Simulation summary

Crystal; Space group; System; Theory; Remark; Result
1T-vanadium disulfide; P-3m1; -; r2SCAN+D3(BJ); -; lowest optical phonon frequency at Γ (imaginary shown as negative) 137.4 cm-1
cubic Ir4Mg3In5; P-43m; -; DFT (LDA); -; cell volume per atom 20 Å³ per atom
cubic cesium hexafluorotantalate(V); Fm-3m; -; SCAN; doubtful; average electron effective mass 8.01 m0
Hf3Zr5Al4; Cm; -; r2SCAN+D3(BJ); -; "DOS within ~0.4 eV of EF 0.636 states/eV per atom; Zr2Al–Hf2Al mixing energy (P-62m endmembers as reference) 4.264 meV atom⁻¹"
monoclinic Cr10MnCu; C2/m; -; SevenNet-l3i5 (machine-learned potential); -; "polycrystalline transverse sound velocity 2.873 km s⁻¹; ΘD (elastic) 426.2 K"
tetragonal TaMo4; I4/m; +1.2% biaxial strain parallel to (001); EAM (force field); -; lowest optical phonon frequency at Γ (imaginary shown as negative) 135.3 cm-1
tetragonal SrPd2SiP; I4mm; -; DFT-HSE06; without LO-TO splitting; top zone-centre optical mode 346 cm-1
Cs2Bi2O5; P1; -2.25% uniaxial strain along [100]; HSEsol; -; calculated lowest direct bandgap 2.438 eV
trigonal Hf2Ti2CN3; P3m1; -; DFT-HSE06; -; formation energy from the elements -1.5 eV per atom
cubic ScAg5; F-43m; -; DFT-HSE06; -; calculated band gap Eg 0.0 eV
monoclinic KNa2Au3C6; C2/m; -; CAM-B3LYP; doubtful: it includes the strain energy of another functional's geometry; NaAuC2–KAuC2 mixing energy (P4/mmm endmembers as reference) 16.28 meV atom⁻¹
Ti2MoNbRu4; P4/mmm; -; HSEsol+SOC; -; calculated band gap Eg 0.0 eV